DFT-PBEsol gives Re_3 cluster supported on a MoTe2 monolayer (lowest form found, unreacted with the surface) (remark: the same calculation in r2SCAN+rVV10 missed its lab check; rests on an intact structure that is metastable against reacting with the surface; a cluster changed between flat and heaped in this method; the flat form isn't level) a ΔE per atom relative to bulk metal of 4.33 eV and a per-atom atomisation energy of the adsorbed cluster into gas-phase atoms, leaving the clean slab of 4.45 eV.
r2SCAN+rVV10 predicts that Ni6 adsorbed on clean wurtzite ZnO(10-10) (lowest form found, unreacted with the surface) (remark: this method missed its lab check) has a ΔE per atom relative to bulk metal of 1.40 eV, a per-atom atomisation energy of the adsorbed cluster into gas-phase atoms, leaving the clean slab of 3.44 eV and an energy cost of dividing into two surface-bound clusters with 4 and 2 atoms of 1.44 eV.
r2SCAN+rVV10 gives a 2-atom Nb cluster on bare GaN(10-10) (lowest form found, unreacted with the surface) (remark: this method missed its lab check; rests on an intact structure that is metastable against reacting with the surface) a ΔE per atom relative to bulk metal of 2.01 eV and a per-atom atomisation energy of the adsorbed cluster into gas-phase atoms, leaving the clean slab of 4.75 eV.
rev-vdW-DF2 gives a supported Co_6 cluster on bare m-ZrO2(-111) (lowest form found, unreacted with the surface) (remark: the same calculation in r2SCAN+rVV10 missed its lab check) a ΔE per atom relative to bulk metal of 1.72 eV, a per-atom atomisation energy of the adsorbed cluster into gas-phase atoms, leaving the clean slab of 3.45 eV, an energy cost of dividing into two surface-bound clusters with 4 and 2 atoms of 2.18 eV and an energy cost of dividing into two surface-bound clusters with 3 and 3 atoms of 2.16 eV.
rev-vdW-DF2 gives a supported Ti_5 cluster on bare m-HfO2(-111) (lowest form found, unreacted with the surface) (remark: the same calculation in r2SCAN+rVV10 missed its lab check) a ΔE per atom relative to bulk metal of 1.25 eV and a per-atom atomisation energy of the adsorbed cluster into gas-phase atoms, leaving the clean slab of 4.13 eV.
r2SCAN+rVV10 predicts that a cluster of 4 cobalt atoms on the otherwise adsorbate-free (110) face of rutile TiO2 (lowest form found, unreacted with the surface) (remark: this method missed its lab check; depends on the slab's thickness; the reference is hcp Co, though this method puts fcc lower) has a ΔE per atom relative to bulk metal of 1.65 eV.
r2SCAN+rVV10 predicts that a 6-atom Pd nanocluster on β-Si3N4(10-10) whose surface holds 4.5 NH2 and 4.5 NH per nm² (lowest form found, unreacted with the surface) (remark: this method missed its lab check; an atom lies within the surface; this method wrongly makes the bulk metal magnetic) has a ΔE per atom relative to bulk metal of 1.60 eV.
rev-vdW-DF2 predicts that Nb_6 cluster supported on a WS2 monolayer (lowest form found, unreacted with the surface) (remark: the same calculation in r2SCAN+rVV10 missed its lab check) has a ΔE per atom relative to bulk metal of 2.21 eV, an energy cost of dividing into two surface-bound clusters with 4 and 2 atoms of 4.46 eV and an energy cost of dividing into two surface-bound clusters with 3 and 3 atoms of 4.16 eV.
r2SCAN+rVV10 predicts that a 3-atom cobalt cluster on oxygen-covered Mo(110) (1/2 monolayer, three-fold hollows, 2×1) (lowest form found, including any reaction with the surface) (remark: this method missed its lab check; it reacts with the surface, and a lower structure may well be missing; the reference is hcp Co, though this method puts fcc lower) has a ΔE per atom relative to bulk metal of 1.19 eV.